Computed values

crystal; space group; system; functional; remark; result
SrMgCoGa2; P4/mmm; -; HISS; doubtful; net magnetization 0.2 Bohr magnetons per atom
AsBa2BiCu2; P-6m2, #187; superlattice with 1/1 periodicity; DFT-PBEsol; -; density of states within about 0.4 eV of the Fermi energy 0.303 states/eV per atom
GeP; -; sheet, two layers, parallel, P over a deeper P; r²SCAN+D3(BJ); -; E_vac − E_VBM 5.3 eV
CuLiP2Sr2; Pmm2, #25; superlattice with 1/1 periodicity; DFT-r2SCAN; -; "Hill shear modulus 39.60 GPa; VRH Young's modulus 96.22 GPa; VRH Poisson's ratio 0.215; aggregate compressional wave velocity VP 5.255 km s⁻¹; speed of sound (shear waves, polycrystal) 3.167 km s⁻¹; θD from the mean sound velocity 374.6 K"